Al4Te2SeS (Pm) by DFT (LDA) => hole mass (harmonic mean over directions) 0.537 m_e
C2InNb (P63mc) by DFT-PBE => hole mass (harmonic mean over directions) 0.697 m_e
NTa (I41md), biaxially strained by -1% in the (001) plane by GLLB-SC => hole mass (harmonic mean over directions) 0.199 m_e
ordered Ge0.25Si0.75O2 (P2/m), biaxially strained by -1% in the (001) plane by DFT (LDA) => hole mass (harmonic mean over directions) 1.296 m_e
ordered Sn0.5Ge0.5S0.25Te0.75 (Cm) by TASK (remark: doubtful) => hole mass (harmonic mean over directions) 0.109 m_e
InAlO3 (R3c) by DFT-PBEsol (remark: doubtful) => hole mass (harmonic mean over directions) 2.521 m_e
Be2InN2Cl (P-6m2) by DFT-PBE (remark: doubtful) => hole mass (harmonic mean over directions) 0.878 m_e
Y3TaO7 (Cmcm) by optB88-vdW => hole mass (harmonic mean over directions) 1.753 m_e